Calculated properties

Calculations on NbIrZn in P-62m, no. 189 with HSE12s yield a density of states within about 0.4 eV of the Fermi level of 0.594 states/eV per atom.
With optB88-vdW, we obtain for the (1 1 0) facet of Ni3AsS in Pmc21, no. 26 (d_slab = 9.5 Å) (remark: doubtful: it includes the strain energy of another functional's geometry) a surface energy of 1.17 J/m2.
With PBEsol, we obtain for a neutral native Hf interstitial (Hf_{i}) in Hf6Ir5Rh in P-1, no. 2 (24-atom host supercell) a density of states within about 0.4 eV of the Fermi level of 0.517 states/eV per atom.
With PET-OMat-S (machine-learned potential), we obtain for Sc2SbTe in R3m, no. 160 a lowest optical phonon at the zone centre (negative if imaginary) of 101.1 cm⁻¹.
With PBEsol, we obtain for TaPd3 in Pmmn, no. 59 an elastic Debye temperature of 331.1 K.
Calculations on a neutral Ge-site vacancy (V_{Ge}) (5-fold site) in YPt2Ge2 in P4/nmm, no. 129 (30-atom host supercell, chemical potentials taken from the elemental phases) with PBEsol yield a formation energy of 2.23 eV.
Calculations on Sn substituting for In in Y2ScInN4 in C2/m (1 in 4) with r²SCAN yield a substitution energy of 1.21 eV.
With HSEsol, we obtain for SrSbAsO6 in P312, no. 149 a theoretical smallest direct gap of 5.188 eV.
Calculations on the (0 0 1) facet of Ba2PbF6 in Immm, no. 71 (d_slab = 6.4 Å) with HSE06 yield a theoretical band gap of 5.71 eV.
Calculations on SrCuTaS4 in P21/m with PBEsol yield a shear modulus (Hill average) of 7.69 GPa, a Young's modulus (Hill average) of 20.29 GPa, a Poisson's ratio (Hill average) of 0.318, a longitudinal speed of sound in a polycrystal of 2.574 km/s and a transverse speed of sound in a polycrystal of 1.328 km/s.
Calculations on Ti5Mo3C2N2 in C2 with r²SCAN yield a density of states within about 0.4 eV of the Fermi level of 0.599 states/eV per atom.
With r²SCAN, we obtain for a (010) thin film of Sr2Zn3O5 (around 8 Å in thickness, indices relative to the ordered structure's axes, outermost Zn exchanged for Hg) a theoretical band gap of 0.97 eV.
Calculations on the (101) surface of NbGa in I41/amd (10.7 Å film) with PET-OMAD-S (machine-learned potential) yield a surface energy of 2.30 J/m2.
With rev-vdW-DF2, we obtain for the (100) surface of CaAg3In in I4mm (6.2 Å film) a density of states within about 0.2 eV of the Fermi level of 0.599 states/eV per atom.
Calculations on Cu2GeS2Se in Imm2, no. 44 with PBEsol yield a volume of 18.9 Å³/atom.
With r²SCAN, we obtain for the (100) surface of LaNi2BiSb in P4/nmm (4.5 Å film) a density of states within about 0.2 eV of the Fermi level of 0.626 states/eV per atom.